rev-vdW-DF2//r2SCAN+rVV10 gives a full inhibitor layer of hexanethiol (bound by HexSH → C6H13* + S* + ½ H2) on clean Mo(110) surface (1.54 nm² cell, 2.6 molecules per nm²) (remark: r2SCAN+rVV10 missed its lab check on layers' densities and losses; the first product reacted further; this form may be reached only by further steps) a total reaction energy of the layer divided by its number of molecules of -4.20 eV and a ΔE for re-adding the most weakly bound molecule to the layer of -3.98 eV.
r2SCAN+rVV10 gives a full inhibitor layer of pyrrole (bound by pyrrole → C4H4N* + ½ H2) on clean Cu(111) surface (1.48 nm² cell, 4.0 molecules per nm²) (remark: this method missed its lab check on layers' densities and losses; the full layer is unfavourable at 200 °C and 100 Pa) a total reaction energy of the layer divided by its number of molecules of -0.37 eV and a ΔE for re-adding the most weakly bound molecule to the layer of -0.20 eV.
RPBE//r2SCAN+rVV10 gives a full inhibitor layer of 3-hexyne (bound by hexyne → C6H9* + ½ H2) on bare W(110) (1.48 nm² cell, 3.4 molecules per nm²) (remark: r2SCAN+rVV10 missed its lab check on layers' densities and losses) a total reaction energy of the layer divided by its number of molecules of -1.57 eV and a ΔE for re-adding the most weakly bound molecule to the layer of -0.25 eV.
HSE06-D3(BJ)//r2SCAN+rVV10 gives a full inhibitor layer of isopropanol (bound by iPrOH + OH* → C3H7O* + H2O) on amorphous Al2O3 surface bearing 7.2 OH groups per nm² (1.11 nm² cell, 3.6 molecules per nm²) (remark: r2SCAN+rVV10 missed its lab check on layers' densities and losses; one patch of a glass that a learned potential made; the slab has a lower form) a total reaction energy of the layer divided by its number of molecules of -0.26 eV and a ΔE for re-adding the most weakly bound molecule to the layer of -0.17 eV.
rev-vdW-DF2//r2SCAN+rVV10 predicts that a full inhibitor layer of phenol (bound by phenol + OH* → C6H5O* + H2O) on amorphous SiO2 surface bearing 4.1 OH groups per nm² (1.45 nm² cell, 4.1 molecules per nm²) (remark: r2SCAN+rVV10 missed its lab check on layers' densities and losses; one patch of a glass that a learned potential made; the slab has a lower form; this layer may not form) has a total reaction energy of the layer divided by its number of molecules of -0.07 eV and a ΔE for re-adding the most weakly bound molecule to the layer of 0.26 eV.
optB88-vdW//r2SCAN+rVV10 predicts that a full inhibitor layer of butylamine (bound by BuNH2 + OH* → C4H10N* + H2O) on amorphous HfO2 with 6.7 OH per nm² (1.19 nm² cell, 4.2 molecules per nm²) (remark: r2SCAN+rVV10 missed its lab check on layers' densities and losses; one patch of a glass that a learned potential made; the full layer is unfavourable at 200 °C and 100 Pa) has a total reaction energy of the layer divided by its number of molecules of 0.26 eV and a ΔE for re-adding the most weakly bound molecule to the layer of 0.26 eV.
r2SCAN+rVV10 gives a full inhibitor layer of butanethiol (bound by BuSH → C4H9S* + ½ H2) on pristine (100) surface of TiN (1.78 nm² cell, 5.6 molecules per nm²) (remark: this method missed its lab check on layers' densities and losses; its electronic state is in doubt) a total reaction energy of the layer divided by its number of molecules of -1.43 eV and a ΔE for re-adding the most weakly bound molecule to the layer of -0.97 eV.
r2SCAN+rVV10 predicts that a full inhibitor layer of trimethoxy(propyl)silane (bound by Si(nPr)(OMe)3 + H* → SiC5H13O2* + CH4O) on β-Si3N4(0001) with 6.0 × 10¹⁴ cm⁻² OH and 6.0 × 10¹⁴ cm⁻² NH (1.50 nm² cell, 2.0 molecules per nm²) (remark: this method missed its lab check on layers' densities and losses; the slab has a lower form; this layer may not form) has a total reaction energy of the layer divided by its number of molecules of -0.83 eV and a ΔE for re-adding the most weakly bound molecule to the layer of -1.01 eV.
optB88-vdW//r2SCAN+rVV10 gives a full inhibitor layer of thiophene (bound by thiophene → C4H4S*) on clean Ru(0001) surface (1.57 nm² cell, 2.5 molecules per nm²) (remark: r2SCAN+rVV10 missed its lab check on layers' densities and losses; a denser layer of further products may form) a total reaction energy of the layer divided by its number of molecules of -3.10 eV and a ΔE for re-adding the most weakly bound molecule to the layer of -2.11 eV.